With ωB97M-V//ωB97X-D3(BJ), we obtain for gaseous ZrCl2(NH2) (name: amidodichlorozirconium) a cation relaxation energy (E$_{relaxed}$ − E$_{neutral}$ geometry) of -0.17 eV and a negative-ion energy change on relaxing from the neutral's geometry of -0.12 eV. With ωB97M-V//ωB97X-D3(BJ), we obtain for gaseous InEtCl2 (name: dichloro(ethyl)indium) a cation relaxation energy (E$_{relaxed}$ − E$_{neutral}$ geometry) of -0.89 eV and a negative-ion energy change on relaxing from the neutral's geometry of -1.45 eV. With ωB97M-V//ωB97X-D3(BJ), we obtain for gaseous InF3(NCMe) (name: (acetonitrile)trifluoroindium) a cation relaxation energy (E$_{relaxed}$ − E$_{neutral}$ geometry) of -1.24 eV and an energy change on geometry relaxation after vertical electron attachment to the neutral (anion breaks into loosely associated fragments) of -1.91 eV. With ωB97M-V//ωB97X-D3(BJ), we obtain for gaseous InCl2(NHtBu) (name: (tert-butylamido)dichloroindium) (remark: the ion is at best metastable) a cation relaxation energy (E$_{relaxed}$ − E$_{neutral}$ geometry) of -0.67 eV. With ωB97M-V//ωB97X-D3(BJ), we obtain for gaseous TiCl2Br (name: bromodichlorotitanium) a cation relaxation energy (E$_{relaxed}$ − E$_{neutral}$ geometry) of -0.28 eV and a negative-ion energy change on relaxing from the neutral's geometry of -0.44 eV. Calculations on gaseous IrI(CO)3 (name: tricarbonyliodoiridium) with ωB97M-V//ωB97X-D3(BJ) yield a cation relaxation energy (E$_{relaxed}$ − E$_{neutral}$ geometry) of -0.19 eV and a negative-ion energy change on relaxing from the neutral's geometry of -0.23 eV. Calculations on gaseous AuO (name: gold monoxide) with ωB97M-V//ωB97X-D3(BJ) yield a cation relaxation energy (E$_{relaxed}$ − E$_{neutral}$ geometry) of 0.00 eV and a negative-ion energy change on relaxing from the neutral's geometry of -0.04 eV. Calculations on gaseous GeCl3(O2CH) (name: trichloro(formato)germane) with ωB97M-V//ωB97X-D3(BJ) yield a cation relaxation energy (E$_{relaxed}$ − E$_{neutral}$ geometry) of -0.84 eV and a negative-ion energy change on relaxing from the neutral's geometry of -1.58 eV. With ωB97M-V//ωB97X-D3(BJ), we obtain for gaseous BI2 (name: boron diiodide) a cation relaxation energy (E$_{relaxed}$ − E$_{neutral}$ geometry) of -1.12 eV and a negative-ion energy change on relaxing from the neutral's geometry of -0.85 eV. With ωB97M-V//ωB97X-D3(BJ), we obtain for gaseous SiCl(OH)3 (name: chlorotrihydroxysilane) a cation relaxation energy (E$_{relaxed}$ − E$_{neutral}$ geometry) of -0.79 eV. With ωB97M-V//ωB97X-D3(BJ), we obtain for gaseous NiCl2(AsH3) (name: (arsine)dichloronickel) (remark: spin-contaminated) a cation relaxation energy (E$_{relaxed}$ − E$_{neutral}$ geometry) of -0.58 eV. With ωB97M-V//ωB97X-D3(BJ), we obtain for gaseous ZrF4(py) (name: tetrafluoro(pyridine)zirconium) an energy change of the cation on relaxation from the neutral geometry (cation consists of weakly bound fragments) of -0.54 eV and a negative-ion energy change on relaxing from the neutral's geometry of -0.54 eV. With ωB97M-V//ωB97X-D3(BJ), we obtain for gaseous SbFCl2 (name: dichlorofluoroantimony) a cation relaxation energy (E$_{relaxed}$ − E$_{neutral}$ geometry) of -0.30 eV and a negative-ion energy change on relaxing from the neutral's geometry of -1.46 eV. With ωB97M-V//ωB97X-D3(BJ), we obtain for gaseous Pd(OAc)2 (name: bis(acetato)palladium) a cation relaxation energy (E$_{relaxed}$ − E$_{neutral}$ geometry) of -0.11 eV and a negative-ion energy change on relaxing from the neutral's geometry of -1.23 eV. With ωB97M-V//ωB97X-D3(BJ), we obtain for gaseous TiCp (name: (cyclopentadienyl)titanium) (remark: a ground state's spin is unsure) a cation relaxation energy (E$_{relaxed}$ − E$_{neutral}$ geometry) of -0.08 eV and a negative-ion energy change on relaxing from the neutral's geometry of -0.07 eV. With ωB97M-V//ωB97X-D3(BJ), we obtain for gaseous InF2(OH) (name: difluoro(hydroxo)indium) a cation relaxation energy (E$_{relaxed}$ − E$_{neutral}$ geometry) of -1.10 eV and a negative-ion energy change on relaxing from the neutral's geometry of -1.05 eV. Calculations on gaseous CoO(OH) (name: hydroxooxocobalt) with ωB97M-V//ωB97X-D3(BJ) (remark: a ground state's spin is unsure; spin-contaminated) yield a cation relaxation energy (E$_{relaxed}$ − E$_{neutral}$ geometry) of -0.32 eV. With ωB97M-V//ωB97X-D3(BJ), we obtain for gaseous WCl3Br (name: bromotrichlorotungsten) a cation relaxation energy (E$_{relaxed}$ − E$_{neutral}$ geometry) of -0.25 eV and a negative-ion energy change on relaxing from the neutral's geometry of -0.73 eV. With ωB97M-V//ωB97X-D3(BJ), we obtain for gaseous PbH4 (name: lead tetrahydride) an energy change of the cation on relaxation from the neutral geometry (cation consists of weakly bound fragments) of -2.97 eV. Calculations on gaseous V(OMe)3 (name: trimethoxovanadium) with ωB97M-V//ωB97X-D3(BJ) yield a cation relaxation energy (E$_{relaxed}$ − E$_{neutral}$ geometry) of -0.92 eV. With ωB97M-V//ωB97X-D3(BJ), we obtain for gaseous CoMe2 (name: dimethylcobalt) (remark: spin-contaminated; not a one-electron transition, so may not be a spectrum's first strong band) a cation relaxation energy (E$_{relaxed}$ − E$_{neutral}$ geometry) of -1.09 eV. Calculations on gaseous TaHCl2 (name: dichlorohydridotantalum) with ωB97M-V//ωB97X-D3(BJ) yield a cation relaxation energy (E$_{relaxed}$ − E$_{neutral}$ geometry) of -0.29 eV. With ωB97M-V//ωB97X-D3(BJ), we obtain for gaseous Nb(NtBu)Cl3 (name: (tert-butylimido)trichloroniobium) a cation relaxation energy (E$_{relaxed}$ − E$_{neutral}$ geometry) of -0.51 eV and a negative-ion energy change on relaxing from the neutral's geometry of -0.57 eV. Calculations on gaseous SiF2(NH2)2 (name: diaminodifluorosilane) with ωB97M-V//ωB97X-D3(BJ) yield a cation relaxation energy (E$_{relaxed}$ − E$_{neutral}$ geometry) of -1.00 eV. With ωB97M-V//ωB97X-D3(BJ), we obtain for gaseous SnMe3(CH2tBu) (name: trimethyl(neopentyl)tin) a cation relaxation energy (E$_{relaxed}$ − E$_{neutral}$ geometry) of -0.94 eV. Calculations on gaseous Bi(OMe)3 (name: trimethoxobismuth) with ωB97M-V//ωB97X-D3(BJ) yield a cation relaxation energy (E$_{relaxed}$ − E$_{neutral}$ geometry) of -0.80 eV. Calculations on gaseous MoBr(CO)3 (name: bromotricarbonylmolybdenum) with ωB97M-V//ωB97X-D3(BJ) yield a cation relaxation energy (E$_{relaxed}$ − E$_{neutral}$ geometry) of -0.51 eV and a negative-ion energy change on relaxing from the neutral's geometry of -0.37 eV. With ωB97M-V//ωB97X-D3(BJ), we obtain for gaseous HfCpBr (name: bromo(cyclopentadienyl)hafnium) (remark: a ground state's spin is unsure; spin-contaminated) a cation relaxation energy (E$_{relaxed}$ − E$_{neutral}$ geometry) of -0.20 eV and a negative-ion energy change on relaxing from the neutral's geometry of -0.03 eV. With ωB97M-V//ωB97X-D3(BJ), we obtain for gaseous MoO(NH2)2 (name: diamidooxomolybdenum) (remark: a ground state's spin is unsure) a cation relaxation energy (E$_{relaxed}$ − E$_{neutral}$ geometry) of -0.08 eV and a negative-ion energy change on relaxing from the neutral's geometry of -0.74 eV. With ωB97M-V//ωB97X-D3(BJ), we obtain for gaseous Rh(PF3)3 (name: tris(trifluorophosphine)rhodium) a cation relaxation energy (E$_{relaxed}$ − E$_{neutral}$ geometry) of -1.04 eV and a negative-ion energy change on relaxing from the neutral's geometry of -0.87 eV. With ωB97M-V//ωB97X-D3(BJ), we obtain for gaseous SnH2Br (name: bromodihydridotin) a cation relaxation energy (E$_{relaxed}$ − E$_{neutral}$ geometry) of -0.92 eV and a negative-ion energy change on relaxing from the neutral's geometry of -0.67 eV. Calculations on gaseous GaCl2(OMe) (name: dichloro(methoxo)gallium) with ωB97M-V//ωB97X-D3(BJ) yield a cation relaxation energy (E$_{relaxed}$ − E$_{neutral}$ geometry) of -0.70 eV and a negative-ion energy change on relaxing from the neutral's geometry of -1.41 eV.